Simulation summary

HSE06 on r2SCAN geometries run on low-density amorphous structure of InGaZnO4 at 5.53 grams per cubic centimetre, O atom (bonded to 2 In and 2 Zn; 2.88 Å from the defect) at interstitial H (charge -1; as H on metal; nearest metals Ga at 1.6 Å, Zn at 1.7 Å, Ga at 3.1 Å, Ga at 3.1 Å and Ga at 3.1 Å) (remark: such values missed their lab check; a learned potential made the glass; usually not the lowest form at this charge) finished: quadrupole coupling C_Q of ¹⁷O = 2.26 MHz
HSE06 on r2SCAN geometries run on amorphous oxide of In and Ga in the atomic ratio 1:2, O atom (bonded to 1 In and 2 Ga; 3.46 Å from the defect) at an O vacancy (charge 0; the missing O was bonded to 2 In and 2 Ga; nearest metals Ga at 1.5 Å, In at 1.9 Å, In at 2.3 Å, Ga at 2.5 Å and Ga at 3.4 Å) (remark: such values missed their lab check; a learned potential made the glass) finished: quadrupole coupling C_Q of ¹⁷O = 2.69 MHz
LAK on r2SCAN geometries run on amorphous phase of In-Ga-Zn-O with 2:1:1 cation stoichiometry, O atom (bonded to 1 In, 1 Ga and 1 Zn; 3.99 Å from the defect) at interstitial H (charge +1; as a hydroxyl; nearest metals Zn at 2.6 Å, In at 2.6 Å, In at 2.6 Å, Zn at 3.0 Å and Ga at 3.0 Å) (remark: such values missed their lab check; a learned potential made the glass) finished: quadrupole coupling C_Q of ¹⁷O = 3.73 MHz
LAK on r2SCAN geometries run on amorphous Ga2O3 (a-Ga2O3), O atom (bonded to 4 Ga; 3.86 Å from the defect) at interstitial H (charge +1; as a hydroxyl; nearest metals Ga at 2.3 Å, Ga at 2.6 Å, Ga at 2.7 Å, Ga at 2.8 Å and Ga at 2.9 Å) (remark: such values missed their lab check; a learned potential made the glass; includes a lasting rearrangement of the glass) finished: quadrupole coupling C_Q of ¹⁷O = 2.75 MHz
LAK on r2SCAN geometries run on amorphous phase of In-Ga-Zn-O with 1:3:2 cation stoichiometry, O atom (bonded to 1 In, 2 Ga and 1 Zn; 2.83 Å from the defect) at an O vacancy holding one H (charge +1; as H on metal; the missing O was bonded to 3 Ga and 1 Zn; nearest metals Ga at 1.8 Å, Ga at 2.2 Å, Ga at 2.3 Å, Zn at 2.3 Å and Ga at 2.9 Å) (remark: such values missed their lab check; a learned potential made the glass) finished: quadrupole coupling C_Q of ¹⁷O = -2.04 MHz
LAK on r2SCAN geometries run on amorphous phase of In-Ga-Zn-O with 10:1:1 cation stoichiometry, O atom (bonded to 3 In; 3.26 Å from the defect) at interstitial H (charge -1; as a hydroxyl; nearest metals In at 2.6 Å, In at 2.6 Å, In at 2.8 Å, In at 2.9 Å and In at 3.0 Å) (remark: such values missed their lab check; a learned potential made the glass; it may ionize in a larger cell; metals trap two of the electrons, and in HSE06 such forms are almost never as stable as charge +1; includes a lasting rearrangement of the glass) finished: quadrupole coupling C_Q of ¹⁷O = 5.13 MHz
r2SCAN run on amorphous phase of In-Ga-Zn-O with 1:3:6 cation stoichiometry, O atom (bonded to 2 Ga and 1 Zn; 2.97 Å from the defect) at an O vacancy (charge 0; the missing O was bonded to 1 Ga and 3 Zn; nearest metals Zn at 2.1 Å, Zn at 2.1 Å, Zn at 2.5 Å, Ga at 2.6 Å and Ga at 3.1 Å) (remark: such values missed their lab check; a learned potential made the glass) finished: quadrupole coupling C_Q of ¹⁷O = 4.30 MHz, field-gradient asymmetry η = 0.66
HSE06 on r2SCAN geometries run on amorphous phase of In-Ga-Zn-O with 3:1:2 cation stoichiometry, O atom (bonded to 3 In and 1 Zn; 3.91 Å from the defect) at interstitial H (charge -1; as a hydroxyl; nearest metals Ga at 2.3 Å, In at 2.7 Å, In at 2.7 Å, Zn at 3.1 Å and In at 3.2 Å) (remark: such values missed their lab check; a learned potential made the glass; metals trap two of the electrons, and in HSE06 such forms are almost never as stable as charge +1; includes a lasting rearrangement of the glass) finished: quadrupole coupling C_Q of ¹⁷O = -1.85 MHz
r2SCAN run on amorphous phase of In-Ga-Zn-O with 3:2:1 cation stoichiometry, O atom (bonded to 1 In, 1 Ga and 1 Zn; 3.13 Å from the defect) at an O vacancy holding one H (charge +1; as H on metal; the missing O was bonded to 2 In and 1 Zn; nearest metals In at 1.9 Å, Zn at 2.3 Å, In at 2.6 Å, Ga at 2.9 Å and Ga at 3.3 Å) (remark: such values missed their lab check; a learned potential made the glass; includes a lasting rearrangement of the glass) finished: quadrupole coupling C_Q of ¹⁷O = -5.58 MHz, field-gradient asymmetry η = 0.74
LAK on r2SCAN geometries run on amorphous oxide of In and Ga in the atomic ratio 1:1, O atom (bonded to 1 In and 2 Ga; 3.28 Å from the defect) at an O vacancy (charge 0; the missing O was bonded to 2 In and 1 Ga; nearest metals In at 1.8 Å, In at 2.3 Å, Ga at 3.0 Å, Ga at 3.1 Å and Ga at 3.3 Å) (remark: such values missed their lab check; a learned potential made the glass; the sign means little, as η is near 1) finished: quadrupole coupling C_Q of ¹⁷O = 4.67 MHz
LAK on r2SCAN geometries run on amorphous phase of In-Ga-Zn-O with 1:2:1 cation stoichiometry, O atom (bonded to 1 In, 2 Ga and 1 Zn at 1.96 to 2.17 Å), non-defective cell, melt-quench realization 1 (remark: such values missed their lab check; a learned potential made the glass) finished: quadrupole coupling C_Q of ¹⁷O = 1.68 MHz
r2SCAN with semicore states run on amorphous In-Ga oxide (In:Ga = 3:1), O atom (bonded to 3 In and 1 Ga at 2.10 to 2.41 Å), defect-free, quenched sample 4 (remark: such values missed their lab check; a learned potential made the glass) finished: quadrupole coupling C_Q of ¹⁷O = 3.83 MHz
LAK on r2SCAN geometries run on amorphous In2O3, O atom (bonded to 3 In; 2.00 Å from the defect) at an O vacancy (charge +2; the missing O was bonded to 4 In; nearest metals In at 2.2 Å, In at 2.4 Å, In at 2.4 Å, In at 2.7 Å and In at 4.0 Å) (remark: such values missed their lab check; a learned potential made the glass) finished: quadrupole coupling C_Q of ¹⁷O = 3.77 MHz
LAK on r2SCAN geometries run on amorphous phase of In-Ga-Zn-O with 2:1:3 cation stoichiometry, O atom (bonded to 3 In; to 3 In and 1 Zn without the defect; 3.37 Å from the defect) at an O vacancy holding one H (charge -1; as H on metal; the missing O was bonded to 1 In, 2 Ga and 1 Zn; nearest metals Ga at 1.3 Å, In at 1.7 Å, Zn at 2.7 Å, Ga at 3.1 Å and Zn at 3.3 Å) (remark: such values missed their lab check; a learned potential made the glass; metals trap two of the electrons, and in HSE06 such forms are almost never as stable as charge +1) finished: quadrupole coupling C_Q of ¹⁷O = 3.11 MHz
HSE06 on r2SCAN geometries run on amorphous phase of In-Ga-Zn-O with 1:1:2 cation stoichiometry, O atom (bonded to 1 In and 2 Ga at 1.87 to 2.16 Å), non-defective cell, melt-quench realization 4 (remark: such values missed their lab check; a learned potential made the glass) finished: quadrupole coupling C_Q of ¹⁷O = 6.31 MHz
r2SCAN run on amorphous phase of In-Ga-Zn-O with 5:1:6 cation stoichiometry, O atom (bonded to 2 In and 2 Zn; 3.62 Å from the defect) at interstitial H (charge +1; as a hydroxyl; nearest metals Zn at 2.6 Å, Ga at 2.7 Å, Zn at 2.8 Å, Zn at 2.8 Å and In at 2.9 Å) (remark: such values missed their lab check; a learned potential made the glass) finished: quadrupole coupling C_Q of ¹⁷O = -2.47 MHz, field-gradient asymmetry η = 0.79
r2SCAN run on amorphous oxide of Ga and Zn in the atomic ratio 5:1, O atom (bonded to 2 Ga and 1 Zn; 3.02 Å from the defect) at an O vacancy (charge 0; the missing O was bonded to 2 Ga and 2 Zn; nearest metals Ga at 1.5 Å, Ga at 1.7 Å, Zn at 2.5 Å, Zn at 2.6 Å and Ga at 3.3 Å) (remark: such values missed their lab check; a learned potential made the glass) finished: quadrupole coupling C_Q of ¹⁷O = 6.02 MHz, field-gradient asymmetry η = 0.19
HSE06 on r2SCAN geometries run on amorphous phase of In-Ga-Zn-O with 1:1:4 cation stoichiometry, O atom (of a hydroxyl; neighbours Zn at 2.20 Å (which has 6 O), In at 2.22 Å (5 O), Zn at 2.30 Å (4 O), In at 2.53 Å (5 O); H at 0.984 Å; 0.98 Å from the defect) at interstitial H (charge -1; as a hydroxyl; nearest metals Zn at 2.2 Å, Zn at 2.7 Å, In at 2.7 Å, Zn at 2.7 Å and Zn at 2.8 Å) (remark: such values missed their lab check; a learned potential made the glass; it may ionize in a larger cell; metals trap two of the electrons, and in HSE06 such forms are almost never as stable as charge +1) finished: quadrupole coupling C_Q of ¹⁷O = -4.59 MHz, field-gradient asymmetry η = 0.42
LAK on r2SCAN geometries run on amorphous In-Zn oxide (In:Zn = 2:1), O atom (bonded to 3 In and 1 Zn; 3.30 Å from the defect) at interstitial H (charge -1; as a hydroxyl; nearest metals In at 2.5 Å, Zn at 2.6 Å, In at 2.7 Å, In at 2.9 Å and In at 2.9 Å) (remark: such values missed their lab check; a learned potential made the glass; it may ionize in a larger cell; metals trap two of the electrons, and in HSE06 such forms are almost never as stable as charge +1; includes a lasting rearrangement of the glass) finished: quadrupole coupling C_Q of ¹⁷O = 2.20 MHz
LAK on r2SCAN geometries run on amorphous phase of In-Ga-Zn-O with 5:1:3 cation stoichiometry, O atom (bonded to 2 In and 2 Zn; 2.78 Å from the defect) at interstitial H (charge -1; as H on metal; nearest metals In at 1.8 Å, In at 2.3 Å, In at 2.4 Å, Zn at 2.7 Å and In at 3.4 Å) (remark: such values missed their lab check; a learned potential made the glass; usually not the lowest form at this charge; includes a lasting rearrangement of the glass) finished: quadrupole coupling C_Q of ¹⁷O = 1.03 MHz
r2SCAN with semicore states run on amorphous In-Ga-Zn oxide (In:Ga:Zn = 1:4:1), O atom (bonded to 2 Ga and 2 Zn at 1.89 to 2.33 Å), defect-free, quenched sample 2 (remark: such values missed their lab check; a learned potential made the glass) finished: quadrupole coupling C_Q of ¹⁷O = -3.66 MHz
LAK on r2SCAN geometries run on amorphous In-Zn oxide (In:Zn = 1:1), O atom (bonded to 2 In and 1 Zn; 2.96 Å from the defect) at interstitial H (charge -1; as H on metal; nearest metals In at 1.8 Å, Zn at 2.3 Å, Zn at 2.6 Å, Zn at 2.7 Å and In at 3.2 Å) (remark: such values missed their lab check; a learned potential made the glass; usually not the lowest form at this charge) finished: quadrupole coupling C_Q of ¹⁷O = 2.31 MHz
LAK on r2SCAN geometries run on amorphous oxide of In and Zn in the atomic ratio 1:3, O atom (bonded to 2 In and 2 Zn; 3.23 Å from the defect) at interstitial H (charge -1; as a hydroxyl; nearest metals Zn at 2.4 Å, Zn at 2.4 Å, In at 2.5 Å, In at 2.6 Å and Zn at 3.4 Å) (remark: such values missed their lab check; a learned potential made the glass; it may ionize in a larger cell; metals trap two of the electrons, and in HSE06 such forms are almost never as stable as charge +1) finished: quadrupole coupling C_Q of ¹⁷O = -1.37 MHz
LAK on r2SCAN geometries run on amorphous phase of In-Ga-Zn-O with 3:1:1 cation stoichiometry, O atom (bonded to 3 In and 1 Zn; 3.03 Å from the defect) at an O vacancy holding one H (charge +1; as H on metal; the missing O was bonded to 2 In and 2 Zn; nearest metals Zn at 2.0 Å, In at 2.1 Å, In at 2.4 Å, Zn at 2.6 Å and Zn at 3.1 Å) (remark: such values missed their lab check; a learned potential made the glass) finished: quadrupole coupling C_Q of ¹⁷O = 2.99 MHz
LAK on r2SCAN geometries run on amorphous In-Ga-Zn oxide (In:Ga:Zn = 4:1:1), O atom (bonded to 3 In and 1 Ga; 2.73 Å from the defect) at an O vacancy (charge 0; the missing O was bonded to 3 In and 1 Ga; nearest metals Ga at 1.5 Å, In at 1.8 Å, In at 2.3 Å, In at 2.8 Å and In at 3.8 Å) (remark: such values missed their lab check; a learned potential made the glass; the sign means little, as η is near 1) finished: quadrupole coupling C_Q of ¹⁷O = -2.84 MHz